Computed values

compound  space group  theory  result
Fr2TlScCl6  P2_1/c, No. 14  HSEsol  computed band gap 4.72 eV
CsPbTaO4  Pnma, No. 62  HSEsol  E_f -2.16 eV/atom
Li3Ca4Zn5  Pm, No. 6  r2SCAN meta-GGA  average volume per atom 22.4 Å³/atom
Cs2Co2Se2Cl  I4/mmm, No. 139  r2SCAN+rVV10  ρ 5.33 g/cm3; signed distance to the hull of all other phases (positive above) 50 meV atom⁻¹; cohesive energy of the solid 3.71 eV/atom; DOS at the Fermi level 0.36 per eV per atom